Formula, Symmetry, Case, Theory, Remark, Result
diamond-cubic Ge, Fd-3m, "Al on Ge's site next to N on Ge's site, at the measured lattice, charge 0, atom: Al with 1 N at 2.01 Å and 3 Ge at 2.51 to 2.52 Å, part of the defect", r2SCAN ΔSCF, "such values missed their lab check, which had only other elements; one k-point can split like atoms by about 0.3 eV", "Al 2p binding energy minus that of aluminum substituting for germanium in charge state -1 1.20 eV; initial-state term of ΔEB(Al 2p) (reference: Al on the Ge site, defect charge -1) 1.11 eV; final-state relaxation contribution to the Al 2p BE shift (reference: Al on the Ge sublattice at charge -1) 0.09 eV"
5.8 HF/nm² adsorbed on fluorinated α-Al₂O₃(0001) with an initial bridging-F coverage of 15.3 nm⁻², -, "removal of one surface atom as AlF3(g), surface unit cell of 1.37 nm²", HSE06//r2SCAN+rVV10, "not checked against measurements; a rebuilt layer, which a real surface needn't reach; an upper bound", "removal energy at the easiest site found, with any ligands taken from the surface 2.62 eV"
N dangling bond (backed by two Si) near the interface of nitrided SiO2 on Si0.75Ge0.25(110) strained to Si, -, "in the Si₀.₇₅Ge₀.₂₅, 0.2 Å away from interface 2", TASK, one site in one model; the defect moves or rebonds away from this site; the same calculation in HSE06 failed its lab check on Si and SiC, thermodynamic charge-state transition energy (+1/0) from the valence band top of Si₀.₇₅Ge₀.₂₅ 0.18 eV
MgF₂(110), -, "reaction Mg* + F* + CH4(g) → Mg(CH3)* + HF(g) at a top Mg atom (originally bonded to 5 F), surface unit cell of 1.58 nm²", ωB97M-V//r2SCAN+rVV10, not checked against measurements; a state may be metastable, energy of reaction for ligand uptake 3.50 eV
monoclinic (P21/c) HfO2 with Al on 6.25% of the cation sites and compensating vacancies on 1.56% of the O sites, -, "clamped to the polar phase's (001) plane at -1% biaxial strain, in its own lowest orientation, one quasi-random Hf30Al2O63 cell", r2SCAN+rVV10, -, effective coordination number of Al 5.2; mean interatomic distance from Al to its bonded neighbors 1.923 Å; effective coordination number of Hf 6.6; mean interatomic distance from Hf to its bonded neighbors 2.111 Å; effective coordination number of O 3.3; mean interatomic distance from O to its bonded neighbors 2.099 Å
(0001)-oriented β-Si₃N₄ surface exposing 6.0 Si-H sites/nm² and 6.0 NH sites/nm², -, "HfCl4 adsorbed, 1.50 nm² supercell, gas pressure 10 Pa", transition-state theory on HSE06-D3(BJ)//r2SCAN+rVV10, not checked against measurements, "log10(θ) at adsorption-desorption equilibrium for the intact molecule, 250 °C, reactions ignored -4.7"
gas-phase reaction BF3(py) → BF3 + pyridine, -, py: pyridine, a collision-limit estimate on ωB97M-V//PBE0-D3(BJ), not checked against measurements, log10 of an upper bound on the high-pressure rate constant in s⁻¹ at 200 °C 6.6; log10 of an upper bound on the high-pressure rate constant in s⁻¹ at 300 °C 8.5; log10 of an upper bound on the high-pressure rate constant in s⁻¹ at 400 °C 9.8
gas-phase reaction As(NHMe)3 → AsH(NHMe)2 + HN=CH2, -, -, ωB97M(2)//PBE0-D3(BJ), not checked against measurements, one-step enthalpy of the transition state relative to the reactants at 298 K 226.3 kJ/mol
O₂ on a free-standing WSe₂ monolayer, -, "molecular adsorption, coverage 0.66 nm⁻²", HSE06-D3//r2SCAN+rVV10, not checked against measurements, adsorption energy (negative if bound) -0.12 eV
the aqueous cleavage of the Ge-Si bond of Ge(OSiH3)3-SiH3 (a cluster model of SiGe under its native oxide) by HF2⁻, -, "3 further explicit waters, etchant at 1 mol/L, associative path", ωB97M-V/SMD//B3LYP-D4, this method missed its lab check, ΔEel(separated reactants → product complex) -96.6 kJ/mol
elementary step *SiCl → *Cl + *Si on Mo(321), -, -, r2SCAN+rVV10//rev-vdW-DF2, the same calculation in rev-vdW-DF2 missed its lab check; the saddle is mainly another motion than the bond's breaking; the top lies below the separated reactants or products, "ETS − EIS, with the adsorbed reactant as initial state -0.01 eV"
"SiOCN glass (H atomic fraction 11%, model stoichiometry Si₄₀O₄₀N₁₈C₁₀H₁₄)", -, "one Kr atom, at the diffusion bottleneck of one supercell, ring containing 11 Si, 2 C, 2 N and 7 O, centred 2.29 Å from the nearest atom of the undistorted network, closest approach Kr···H 2.47 Å", r2SCAN on r2SCAN+rVV10 geometries, not checked against measurements; the glass is a bond-switching model, "ETS − E_gas for permeation (TS: highest point of the easiest path through the glass, gas: free-gas reference state) 0.81 eV; migration barrier from the lowest-energy site to the highest saddle point on the most favorable path through the glass 0.91 eV"
CHNH* dissociation to CH* + NH* on Mo₅Si₃(110)-Si, -, -, r2SCAN+rVV10//rev-vdW-DF2, the same calculation in rev-vdW-DF2 missed its lab check, "ETS − EIS, with the adsorbed reactant as initial state 1.02 eV"
"hydroxylated wurtzite ZnO(0001), with 5.6 bridging OH per nm²", -, "reaction O-GaMe2* + H2O → O-GaMe(OH)* + CH4 (co-reactant's ligand exchange; following O-H* + GaMe3 → O-GaMe2* + CH4; the grafted Ga is bonded to one O and one OH of the surface), 1.08 nm² cell", transition-state theory on RPBE//r2SCAN+rVV10, r2SCAN+rVV10 missed its lab check on barriers; the barrier may be largely the molecule's release from another site; the polar slab has an unscreened field, log10 of the reaction rate per free site in s⁻¹ from the gas at 1 Torr and 200 °C -4.3; log10 of the reaction rate per free site in s⁻¹ from the gas at 1 Torr and 300 °C -3.3; log10 of the reaction rate per free site in s⁻¹ from the gas at 1 Torr and 400 °C -2.6; log10 of the rate coefficient in s⁻¹ for crossing the barrier out of the adsorbed state at 100 °C -2.4; log10 of the rate coefficient in s⁻¹ for crossing the barrier out of the adsorbed state at 200 °C 0.9; log10 of the rate coefficient in s⁻¹ for crossing the barrier out of the adsorbed state at 300 °C 3.0
gaseous YCp2(SH), -, -, PBE0-D3(BJ), -, "molecular dipole 3.38 D; E(HOMO) -6.58 eV; theoretical HOMO/LUMO gap, ΔEH-L 5.06 eV; zero-point vibrational energy 463.4 kJ/mol; S⦵(298 K) 475 J/(mol K); harmonic wavenumber of the most intense infrared absorption 798 cm^-1"
AlH₂(N(CH₃)₂)* → AlH(N(CH₃)₂)* + H* on Al/Rh-terminated RhAl(110), -, -, optB88-vdW//rev-vdW-DF2, this method puts whole depositions too far uphill, reaction energy with each species adsorbed separately -0.11 eV
bare RuAl(110), -, "surface Ru atom (bonded to 6 Al and 4 Ru, and to Sn of the adsorbate; level with the adsorbate-free surface's top heavy atom) beside intact adsorbed SnCl4, coverage 1.00 per nm²", r2SCAN ΔSCF on r2SCAN+rVV10 geometries, "its lab check passed, but had no case like this; partly dissociated, with a bond stretched by over 18%; at best metastable, as a reacted form is lower", "Ru 3d5/2 CLS relative to the substrate component 0.09 eV; Ru 3d5/2 core-level shift excluding final-state screening, relative to the same line of the substrate 0.00 eV; final-state contribution to the Ru 3d5/2 core-level shift relative to the substrate peak 0.09 eV"
non-crystalline In–Ga–Zn oxide with [In]:[Ga]:[Zn] = 4:2:3, -, "O atom (bonded to 3 In and 1 Zn; 2.85 Å from the defect) at interstitial H (charge +1; as a hydroxyl; nearest metals Zn at 2.3 Å, Zn at 2.4 Å, In at 2.7 Å, In at 2.8 Å and Ga at 2.9 Å)", r2SCAN, "not checked against measurements; a learned potential made the glass; the structure isn't a minimum in HSE06; includes a lasting rearrangement of the glass; without the cell's charged background, about 0.2 eV higher per unit of positive charge; with the core hole its sign may differ", initial-state O 1s binding energy relative to the average for oxygen in the defect-free film 0.04 eV; defect-induced initial-state shift in the O 1s binding energy of the same atom 0.38 eV
gas-phase dissociative ionization e⁻ + WO2(OEt)2 → WO2(OEt)⁺ + OEt + 2 e⁻, -, -, r2SCAN-D4//ωB97X-D3(BJ), not checked against measurements; a structure keeps a stray imaginary mode, thermodynamic threshold energy at 0 K 13.05 eV
the second transition state in the aqueous cleavage of the Hf-N bond of Hf(OH)3-NH2 (a cluster model of the oxidised surface of a nitride of Hf) by F⁻, -, "3 further explicit waters, etchant at 1 mol/L, a path on which the metal first binds the new group; at this point: Hf-N breaks", ωB97M-V/SMD//B3LYP-D4, -, Wiberg bond order between the central Hf and the leaving N 0.08; IAO atomic charge at the Hf centre 1.75 e; charge of the departing N atom in the intrinsic atomic orbital basis -0.84 e
zinc-blende SiC, -, "Siᵢ center, 3C polytype, charge +1, spin 1/2, about Cs symmetry, nucleus: C with 4 Si at 1.85 to 1.90 Å, 4.25 Å from the atom with the most spin, mean of 2 alike", r2SCAN on HSE06 geometries, this charge is never the stable one; the state is in doubt, site spin magnetisation (Voronoi-cell integration) 0.022 electrons
non-crystalline In–Ga–Zn oxide with [In]:[Ga]:[Zn] = 1:2:1, -, "O atom (bonded to 1 In and 2 Ga; 3.06 Å from the defect) at an O vacancy holding one H (charge +1; as H on metal; the missing O was bonded to 1 In, 2 Ga and 1 Zn; nearest metals Zn at 1.9 Å, In at 2.0 Å, Ga at 2.4 Å, Ga at 2.9 Å and Ga at 3.2 Å)", r2SCAN, "not checked against measurements; a learned potential made the glass; includes a lasting rearrangement of the glass; without the cell's charged background, about 0.2 eV higher per unit of positive charge; with the core hole its sign may differ", initial-state O 1s binding energy relative to the average for oxygen in the defect-free film 0.05 eV; defect-induced initial-state shift in the O 1s binding energy of the same atom 0.18 eV
α-quartz SiO2, P3221, "As on Si's site next to F on O's site, charge -2, atom: As with 2 O at 1.83 Å and 1 Si at 2.50 Å, part of the defect", PBEsol ΔSCF on r2SCAN geometries, such values missed their lab check, As 3d binding energy minus that of arsenic substituting for silicon in charge state +1 -5.91 eV
perovskite (SrTiO₃)_8 containing 4 substitutional Zr at Ti positions, -, "unstressed Cc phase, one quasi-random configuration, a ≤ b ≤ c in the pseudocubic frame", PBEsol on r2SCAN+rVV10 geometries, not checked against measurements, site-averaged aa component of the Sr Born effective charge tensor 2.48 e; mean Born charge of strontium in the b direction 2.56 e; mean cc component of the Born effective charge tensor of Sr 2.56 e; site-averaged aa component of the Ti Born effective charge tensor 6.33 e; mean Born charge of titanium in the b direction 6.05 e; mean cc component of the Born effective charge tensor of Ti 6.05 e